r²SCAN+rVV10 predicts that ordered LuI1.5Cl1.5 [R3, #146] has a mass per unit volume of 3.79 g/cm³ and an atomization energy per atom of 4.21 eV atom⁻¹.

DFT (r2SCAN) gives Sc2Ti2Fe2P3 [Amm2, #38] a mass per unit volume of 4.98 g/cm³, an E_hull (compound itself excluded from the hull) of 110 meV/atom, an atomization energy per atom of 5.14 eV atom⁻¹ and a density of states at the Fermi level of 0.47 per eV per atom.

DFT-PBE predicts that LiVWO6 [Ama2, #40] has a mass per unit volume of 1.69 g/cm³, an E_hull (compound itself excluded from the hull) of 58 meV/atom and an atomization energy per atom of 6.03 eV atom⁻¹.

DFT (r2SCAN) predicts that MgZn2P2 [Ibca, #73] has a mass per unit volume of 3.75 g/cm³, an E_hull (compound itself excluded from the hull) of 57 meV/atom and an atomization energy per atom of 2.71 eV atom⁻¹.

DFT-PBE predicts that Ca2Ir9B6 [R-3m, #166] has a mass per unit volume of 13.03 g/cm³, an E_hull (compound itself excluded from the hull) of 13 meV/atom, an atomization energy per atom of 6.76 eV atom⁻¹ and a density of states at the Fermi level of 0.35 per eV per atom.

r²SCAN+U+rVV10 gives Rb2CrTiCl6 [C2, #5] a mass per unit volume of 3.08 g/cm³ and an E_hull (compound itself excluded from the hull) of 5 meV/atom.

DFT (r2SCAN) gives LuCuSi [P63/mmc] a mass per unit volume of 8.50 g/cm³, an E_hull (compound itself excluded from the hull) of -47 meV/atom, an atomization energy per atom of 4.98 eV atom⁻¹ and a density of states at the Fermi level of 0.34 per eV per atom.

r²SCAN+rVV10 gives HfSiPS2 [P-3m1, #164] a mass per unit volume of 4.67 g/cm³, an E_hull (compound itself excluded from the hull) of 6 meV/atom and an atomization energy per atom of 5.39 eV atom⁻¹.

DFT (r2SCAN) predicts that GdScTa2B6 [Pmn2_1, #31] has a mass per unit volume of 9.15 g/cm³, an atomization energy per atom of 6.83 eV atom⁻¹ and a density of states at the Fermi level of 0.33 per eV per atom.

DFT (r2SCAN) predicts that RbNa5O3 [P4/nmm, #129] has a mass per unit volume of 3.03 g/cm³, an E_hull (compound itself excluded from the hull) of 4 meV/atom and an atomization energy per atom of 2.93 eV atom⁻¹.

DFT-PBE gives NaAlH4 [I-4, #82] a mass per unit volume of 0.62 g/cm³ and an atomization energy per atom of 2.37 eV atom⁻¹. In experiments on NaAlH4 (I41/a), the density is 1.251 g/cm³.

r²SCAN+rVV10 gives Mn3FeTe4 [I-42m, #121] a mass per unit volume of 5.41 g/cm³, an E_hull (compound itself excluded from the hull) of 35 meV/atom and an atomization energy per atom of 3.57 eV atom⁻¹.

DFT (r2SCAN) gives RhO(OH) [R3m, #160] (NM calculation) a mass per unit volume of 6.08 g/cm³ and an atomization energy per atom of 4.34 eV atom⁻¹.

DFT (r2SCAN) predicts that AlCrVS4 [Imma, #74] has a mass per unit volume of 3.41 g/cm³ and an atomization energy per atom of 4.58 eV atom⁻¹.

vdW-DF-cx gives CaSnS2 [I4_1/amd, #141] a mass per unit volume of 3.94 g/cm³.

DFT (r2SCAN) predicts that Sr2GeS4 [P2_1/m, #11] has a mass per unit volume of 3.52 g/cm³, an E_hull (compound itself excluded from the hull) of -43 meV/atom and an atomization energy per atom of 4.39 eV atom⁻¹. Experiment gives it a density of 3.51 g/cm³ (monoclinic).